unsupported 8-cation-layer Hf0.5Zr0.5O2 (110) slab cleaved from the monoclinic P21/c phase, alternating Hf/Zr layers, 1 × (3 O → 2 N) substitution per face per 38 Å² cell; r2SCAN+rVV10 (remark: not checked against measurements); effective coordination number in cation layer 7 (counted from the face with the higher vacuum level) 5.9; effective coordination number in cation layer 8 (counted from the face with the higher vacuum level) 4.8
unsupported w-GaN(0001) film (P6_3mc, 7 cation layers), 2×2 surface unit cell (35 Å²) with 3 each of OH⁻ and H⁺ adsorbed on the positive and negative sides, respectively; r2SCAN+rVV10 (remark: not checked against measurements); effective coordination number in cation layer 7 (counted from the polarization's positive face) 4.0